First-principles data

low-cristobalite SiO2(101) carrying 4.9 single (Q³) SiOH groups per 100 Å², reaction OH* + NH3 → NH2* + H2O (surface group's replacement), calculated in a cell of 1.63 square nanometers by HSE06-D3(BJ)//r2SCAN+rVV10 → computed E_LUMO − E_HOMO of the thin slab before the step (surface states counted) 7.75 eV, E_HOMO − E_vac of the slab before the reaction step -9.19 eV, vacuum-aligned lowest empty level of the slab before the surface reaction -1.44 eV, computed thin-slab band gap including surface states at the transition state 6.42 eV, computed HOMO–LUMO gap of the thin slab after reaction (including surface states, any gaseous by-product removed) 6.89 eV, energy of the slab's highest occupied state with respect to vacuum after reaction and desorption of any gaseous byproduct -8.19 eV